DFT results

According to DFT-LDA, Mn$_2$CuGa in P4/mmm, No. 123 has an E$_{form}$ of 0.12 eV atom⁻¹.
At the DFT-LDA level, Hf3Ga3Al2 in Pmmm shows an E$_{form}$ of -0.47 eV atom⁻¹.
According to PET-MAD-S 1.6 (machine-learned potential), MgZrPd$_2$ in Cmmm, No. 65 (remark: doubtful: it relaxed to a cell whose proportions differ from the given one's by over 8%) has an E$_{form}$ of -0.67 eV atom⁻¹.
At the RPA@r2SCAN level, Mo4N3 in I4/mmm shows an E$_{form}$ of -0.19 eV atom⁻¹.